DFT-PBEsol gives V$_{3}$CrPt$_{12}$ [Im$\bar{3}$m, #229] a magnetic moment of 0.4 μB per atom.

DFT-r2SCAN predicts that the point defect Ga$_{\mathrm{Ge}}$ in MgAg$_{2}$GeS$_{4}$ [I$\bar{4}$, #82] (1 in 5) has a unit cell dimension a of 5.747 Å, a cell length c of 10.82 Å, a mean distance between the dopant and its 4 nearest neighbours of 2.277 Å and an atomic volume change ΔΩ/Ω$_{0}$ of -0.110 %.

SCAN predicts that the point defect V$_{\mathrm{In}}^{0}$ (6-fold site) in CdInGaO$_{4}$ [Cm, #8] (28-atom cell, from the pure elements) (remark: doubtful: it includes the strain energy of another functional's geometry) has a defect formation energy of 8.2 eV.

DFT (LDA) predicts that a 2D sheet of ordered SnS$_{1.5}$Se$_{0.5}$ [P$\bar{1}$, #2] (2 layers) has a calculated energy band gap of 1.0 eV.

DFT-HSE06 predicts that the point defect Pt$_{\mathrm{Ni}}$ in MnNiN$_{2}$ [I$\bar{4}$2d, #122] (1 in 8) (remark: doubtful: the cells may differ in a second way, such as a distortion that only some of them made, so their differences needn't come from the stated change) has a substitution energy of 0.7 eV.

DFT-HSE06 predicts that a (100)-cut slab of V$_{2}$WSi$_{2}$ (about 10 Å thick (on the ordered crystal's own axes)) has an electronic DOS in a window of about ±0.2 eV centered on the Fermi energy of 0.454 states/eV per atom.

r2SCAN+D3(BJ) predicts that TaPt$_{2}$S$_{5}$Te [Cm, #8] has a V/N of 21 Å3/atom.

DFT-PBEsol predicts that the point defect In$_{\mathrm{As}}^{0}$ in In$_{2}$AsBi [P$\bar{4}$m2, #115] (32-atom cell) has a calculated energy gap between occupied and unoccupied states of 0.000 eV.